GGA-PBEsol run on wurtzite AlN (space group P63mc), (10-10) surface, 10.8 Å film finished: γ_surf = 2.3 J m-2
SevenNet-l3i5 (machine-learned potential) run on yttrium monoaluminate (space group R-3c), (11-20) surface plane, slab thickness = 10.6 Å finished: γ_surf = 1.2 J m-2
GGA-PBE run on TiTaCN (space group R3m), (11-20) surface plane, slab thickness = 7.7 Å (remark: doubtful: it includes the strain energy of another functional's geometry) finished: γ_surf = 3.1 J m-2
GGA-PBE run on delafossite AgRhO2 (space group R-3m), (11-20) surface, 9.3 Å film finished: γ_surf = 1.2 J m-2